Crystal, System, Method, Remark, Impurity segregation energy with respect to a substitutional lattice site in bulk NiSi2 (negative if bound) [eV]
Cl substituting for Ni at the Si-terminated NiSi2(111)/N-terminated TiN(111) coincidence interface, "substituting for Ni 1.2 Å from the interface plane, one solute atom per 0.88 nm², matched at 7:12 surface cells, rotated by 10.9°, TiN strained by -2.8% and -2.8%", r2SCAN, "not checked against measurements; an idealized interface, with no sites tried inside the TiN; the solute relaxes over 1 Å off that site", -3.46